DFT results

Fe2KLaO6 (P4/mmm) by HSE06 (remark: doubtful) -> spin polarization near EF 99.66 %
AlAu2BaGa (I-4m2), (100) surface plane, t_film = 4.5 Å by HSE06 -> vacuum work function 3.2 eV
LiNbO3-type lithium tantalate, Bi dopant on a Li site, Bi doping level: 12.5% by r2SCAN (remark: doubtful: the moment doesn't fit the electron count, so bands are partly filled on this k-mesh) -> M_tot per cell 0.667 μB, largest local spin magnetic moment μ_spin 0.068 μB
B2CrTa2 (P4/mbm), Mn dopant on a Cr site, 1 of 6 replaced by PBEsol -> substitution energy 0.0 eV
PtCu3 (I4/mmm), (100) surface, 5.6 Å film by r²SCAN+D3(BJ)+SOC -> near-Fermi-level density of states (DOS, window half-width ≈ 0.2 eV) 0.386 states/eV per atom
Sr2Au2Bi (P4/mbm) by PET-MAD-S 1.6 (machine-learned potential) -> V/N 29 Å^3/atom
BrClPb (Pnma), (110) surface plane, t_film = 3.9 Å by BLYP (remark: doubtful: it includes the strain energy of another functional's geometry) -> surface energy 0.0 J m-2
InPtSr (P31m), Sn dopant on an In site, 1 of 9 replaced by r2SCAN -> unit cell dimension a 7.671 angstrom, c-axis length 4.309 angstrom, average bond length at the dopant site (12 nearest neighbors) 3.237 angstrom, change in average atomic volume -0.115 %
Au2SnTi (P4/mmm), neutral Ti-on-Sn antisite, 32 atoms per supercell, pure elements as reference by PET-OMAD-S (machine-learned potential) -> defect formation energy -0.4 eV
Ga8Ni6Zn (R-3), (10-11) surface plane, t_film = 11.1 Å by PBEsol -> near-Fermi-level density of states (DOS, window half-width ≈ 0.2 eV) 0.437 states/eV per atom
SrPt2In2 (C2/m), (010) surface, 8.8 Å film by WC -> near-Fermi-level density of states (DOS, window half-width ≈ 0.2 eV) 0.544 states/eV per atom
InBiO4 (Cmmm), S substituting for O (next to 2 Bi and 1 In), 1 in 16 by HSE06 (remark: doubtful: the cell isn't fully relaxed) -> calculated largest gap near EF 1.020 eV, calculated E_LUMO − E_HOMO 0.399 eV
AlN6Sc5 (Pmmm), neutral O interstitial, 48 atoms per supercell, pure elements as reference by PBEsol -> defect formation energy -0.1 eV
MgP4V6 (P-6m2) by AM05 -> near-Fermi-level density of states (DOS, window half-width ≈ 0.4 eV) 0.853 states/eV per atom
F6Ni3O6Sb4 (I-43m), S dopant on an O site, 1 of 12 replaced by HISS (remark: not the ground state) -> calculated largest gap near EF 4.057 eV, calculated E_LUMO − E_HOMO 4.057 eV, M_tot per cell 12 μB, largest local spin magnetic moment μ_spin 1.822 μB
CdPb5S6 (C2/m), (010) surface plane, t_film = 12.3 Å by HISS -> calculated smallest valence-to-conduction band gap at the same k-point 2.170 eV